Simulation summary

Task: estimate the GLLB-SC result for monoclinic HfSn2S5Se (Cm, monoclinic).
Answer: effective mass of electrons 0.71 m₀

Task: estimate the DFT (PBE) result for tetragonal Ge4SnSiN8 (I-4, tetragonal).
Answer: effective mass of electrons 0.20 m₀

Q: What does r²SCAN+rVV10 give for cubic Tl6TaNbSe8 (P-43m, cubic)?
A: The effective mass of electrons is 1.16 m₀.

Q: What does r²SCAN+D3(BJ) give for MoSeTe (R3m)?
A: The effective mass of electrons is 0.59 m₀.

Q: What does DFT (PBEsol) give for monoclinic In2Al2S3Se (Pm, monoclinic) (remark: doubtful)?
A: The effective mass of electrons is 0.39 m₀.

Q: What does DFT (PBE) give for trigonal MgZn2Cd3O6 (P3m1, trigonal) (remark: doubtful: the gap is so narrow that the bands may be inverted)?
A: The effective mass of electrons is 0.08 m₀.

Task: estimate the rev-vdW-DF2 result for a free-standing 2D crystal of orthorhombic GeS (Pnma, orthorhombic) (2-layer) (remark: doubtful).
Answer: effective mass of electrons 1.26 m₀

Q: What does GLLB-SC give for a free-standing 2D crystal of monoclinic FeC2N2Te2 (C2/m, monoclinic) (1 ML) (remark: doubtful)?
A: The effective mass of electrons is 0.76 m₀.

Q: What does DFT (PBEsol) give for tetragonal Rb2SnBr4Cl2 (I4/mmm, tetragonal)?
A: The effective mass of electrons is 0.36 m₀.

Q: What does DFT (PBEsol) give for wurtz-stannite Li2CdGeS4?
A: The effective mass of electrons is 0.26 m₀.

Task: estimate the PBE+D3(BJ) result for a sheet of GeS2 (P42/nmc) (4 layers).
Answer: effective mass of electrons 0.23 m₀

Task: estimate the DFT (PBEsol) result for trigonal Ca4SbAsSe (P3m1, trigonal).
Answer: effective mass of electrons 0.79 m₀